Simulation summary

PBEsol+D3 run on Ba1 Ca3 H4 N4 (space group No. 107) (remark: doubtful: the cell and its end members may not have kept one structure) finished: E_mix (ref. BaHN and CaHN, both I4mm) = 56.41 meV atom⁻¹